compound & case & theory & remark & carbon-13 contact hyperfine coupling [MHz] & ¹³C anisotropic hyperfine parameter b (A∥ = a + 2b) [MHz] & atomic spin population (Voronoi partitioning) [electrons] \\
\hline
4H-SiC & substitutional Ga impurity at the Si site neighboring a substitutional S impurity at the C site, 4H polytype, charge 0, spin 1/2, on the hexagonal site of C and the hexagonal site of Si, about C1 symmetry, nucleus: C with 4 Si at 1.88 to 1.89 Å, 3.56 Å from the atom with the most spin & PBEsol on HSE06 geometries & may not be the lowest state of this charge; the cell is far too small for this state; sensitive to the k-mesh & 33.1 & -0.14 & 0.007 \\
cubic diamond (C) & substitutional Cr dopant, charge -1, spin 1/2, about D2d symmetry, nucleus: C with 4 C at 1.54 to 1.56 Å, 2.95 Å from the atom with the most spin, mean of 8 alike & PBEsol on HSE06 geometries & - & -1.92 & 0.77 & -0.001 \\